r²SCAN predicts that a (010)-oriented AuTe2Cl surface (Cm) (8.0 Å thin film) has an electron affinity of 5.52 eV.
r²SCAN predicts that the (110) surface of Hg2SSe (I-42d) (12.7 Å film) has an electron affinity of 5.01 eV.
r²SCAN-L gives a freestanding sheet of NbSe2IBr (P-1) (1-layer slab) an electron affinity of 4.04 eV.
GGA-PBEsol predicts that a (11-20)-oriented InB2P2As surface (P3m1) (7.0 Å thin film) has an electron affinity of 4.61 eV.
SCAN+rVV10 gives the (001) surface of ScSbO4 (P21/c) (7.9 Å film) an electron affinity of 4.50 eV.
r²SCAN predicts that a (100)-oriented BaCoTe2O8 surface (C2/m) (4.2 Å thin film) has an electron affinity of 6.18 eV.
GAM predicts that a (110)-oriented Fr2Se surface (Fm-3m) (8.9 Å thin film) has an electron affinity of 2.30 eV.
HSE12 gives a (100)-oriented RbCa2Cl5 surface (Immm) (8.4 Å thin film) an electron affinity of 1.62 eV.